Calculations on substitutional Sn on the Zn site ($\mathrm{Sn_{Zn}}$) in Fe$_{2}$ZnAl (space group No. 139) (1 out of 9) with DFT (PBEsol) yield a ΔE$_{sub}$ of 0.94 eV.
Calculations on substitutional Cd on the Cr site ($\mathrm{Cd_{Cr}}$) in Rb$_{2}$CrH$_{5}$ (space group No. 123) (1 out of 4) with hybrid DFT (HSE06) (remark: not the ground state) yield a ΔE$_{sub}$ of 2.28 eV.
Calculations on substitutional Mo on the Sc site ($\mathrm{Mo_{Sc}}$) in NiAs-type scandium monotelluride (1 out of 24) with DFT (r2SCAN) yield a ΔE$_{sub}$ of 3.71 eV.
Calculations on substitutional Ag on the Au site ($\mathrm{Ag_{Au}}$) in LaAuCu$_{4}$ (space group No. 216) (1 out of 4) with PET-OMat-S (machine-learned potential) yield a ΔE$_{sub}$ of 0.64 eV.
Calculations on substitutional Sn on the Ni site ($\mathrm{Sn_{Ni}}$) in InNiO$_{3}$ (space group No. 161) (1 out of 8) with mBEEF (remark: doubtful: it includes the strain energy of another functional's geometry) yield a ΔE$_{sub}$ of -2.60 eV.
Calculations on substitutional Ru on the Ga site ($\mathrm{Ru_{Ga}}$) in Ga$_{2}$Te$_{5}$ (digallium pentatelluride) (space group No. 87) (1 out of 8) with PET-OMat-S (machine-learned potential) yield a ΔE$_{sub}$ of 2.09 eV.
With DFT (PBEsol), we obtain for substitutional Hg on the Zn site ($\mathrm{Hg_{Zn}}$) (next to 4 S) in Zn$_{5}$S$_{2}$Te$_{3}$ (space group No. 119) (1 out of 15) a ΔE$_{sub}$ of 1.03 eV.
With SG4, we obtain for S substituting for Te in TaPt2Se5Te (space group Cm) (1 in 6) (remark: doubtful: it includes the strain energy of another functional's geometry) a ΔE$_{sub}$ of -0.77 eV.
With rev-vdW-DF2, we obtain for substitutional Ta on the Hf site ($\mathrm{Ta_{Hf}}$) in Hf$_{3}$Si (space group No. 223) (1 out of 24) (remark: doubtful: it includes the strain energy of another functional's geometry) a ΔE$_{sub}$ of 0.15 eV.
With hybrid DFT (HSE06), we obtain for substitutional Ga on the In site ($\mathrm{Ga_{In}}$) in CaAu$_{2}$In (space group No. 194) (1 out of 8) a ΔE$_{sub}$ of 0.16 eV.
Calculations on substitutional Al on the Ge site ($\mathrm{Al_{Ge}}$) in BaSrPtGe (space group No. 160) (1 out of 7) with PBEsol+SOC yield a ΔE$_{sub}$ of 0.44 eV.
With DFT-LDA, we obtain for substitutional Cd on the Al site ($\mathrm{Cd_{Al}}$) (site 1 of 5) in MgLa$_{2}$Al$_{7}$ (space group No. 115) (1 out of 28) (remark: doubtful: it includes the strain energy of another functional's geometry) a ΔE$_{sub}$ of -0.13 eV.
With mBEEF, we obtain for substitutional Bi on the Se site ($\mathrm{Bi_{Se}}$) (site 2 of 8) in V$_{9}$Se$_{8}$ (space group No. 1) (1 out of 16) (remark: doubtful: it includes the strain energy of another functional's geometry) a ΔE$_{sub}$ of 2.11 eV.
With HSE06+D3(BJ), we obtain for Ir substituting for Ga in beta-GaSe (space group P63/mmc) (1 in 16) (remark: doubtful: it includes the strain energy of another functional's geometry) a ΔE$_{sub}$ of 3.13 eV.
With DFT (PBEsol), we obtain for substitutional Co on the Ru site ($\mathrm{Co_{Ru}}$) in YRu$_{2}$Ga$_{2}$B (space group No. 123) (1 out of 8) a ΔE$_{sub}$ of 0.28 eV.
With SevenNet-l3i5 (machine-learned potential), we obtain for substitutional Si on the As site ($\mathrm{Si_{As}}$) in UAsSb (space group No. 129) (1 out of 8) a ΔE$_{sub}$ of 1.42 eV.